{"compound": "orthorhombic ScIr2B2", "space_group": "Fddd", "method": "DFT (r2SCAN)", "atomic volume [Å3/atom]": 14}